Calculated properties

| Formula | Space group | Method | Average on-site force constant of Sr [N/m] | Average on-site force constant of Ca [N/m] | Average on-site force constant of Bi [N/m] | Average on-site force constant of N [N/m] |
|---|---|---|---|---|---|---|
| SrCa2BiN | P4/mmm | r2SCAN+rVV10 | 96 | 76 | 66 | 104 |